First-principles data

DFT (r2SCAN) gives Li2PbIrO6 in R3 an electron effective mass of 1.50 m_0.
DFT (r2SCAN) gives KNd(NH2)4 in C2/c an electron effective mass of 0.49 m_0.
r2SCAN+rVV10 predicts that RaHfS3 in Pm-3m has an electron effective mass of 0.29 m_0.
r2SCAN+U+rVV10 gives ZnVCl4 in P2/m an electron effective mass of 0.59 m_0.
DFT (r2SCAN) predicts that Rb2Li14Sn3O14 in Immm has an electron effective mass of 0.54 m_0.
DFT (r2SCAN) predicts that CsLaCdO3 in P21/m has an electron effective mass of 0.67 m_0.
r2SCAN+rVV10 gives PbCe2Cl2 in P-3m1 an electron effective mass of 3.60 m_0.
DFT (r2SCAN) predicts that Na3LiBe2H8 in P-3m1 has an electron effective mass of 0.55 m_0.
DFT (r2SCAN) gives Rb2LiIrH6 in P-3m1 an electron effective mass of 1.20 m_0.
r2SCAN+rVV10 gives Rb2HgPo in Fm-3m an electron effective mass of 0.41 m_0.
r2SCAN+U predicts that KCr(SO4)2 in P-3 has an electron effective mass of 49.00 m_0.
r2SCAN+rVV10 predicts that C10H16Cl2N4O3 in P-1 has an electron effective mass of 13.00 m_0.